DFT results

| compound | space group | case | functional | remark | isotropic ²⁷Al hyperfine coupling a [MHz] | axial ²⁷Al hyperfine coupling b (A∥ = a + 2b) [MHz] |
|---|---|---|---|---|---|---|
| wurtzite AlN | P6_3mc, hexagonal | substitutional Ga impurity at the Al site paired with a substitutional Ca impurity at the Al site (GaAl–CaAl), charge +1, spin 1, about C1 symmetry, nucleus: Al with 4 N at 1.85 to 1.93 Å, 1.93 Å from the atom with the most spin | r²SCAN on HSE06 geometries | the isotropic part lacks core polarization | -11.2 | 0.34 |
| α-Al2O3 | R-3c, rhombohedral | substitutional Cl impurity at the O site paired with a substitutional C impurity at the O site (ClO–CO), charge 0, spin 1/2, about C1 symmetry, nucleus: Al with 5 O at 1.84 to 2.22 Å and 1 C at 1.97 Å, 1.97 Å from the atom with the most spin | PBEsol on HSE06 geometries | the isotropic part lacks core polarization | 29.7 | 4.12 |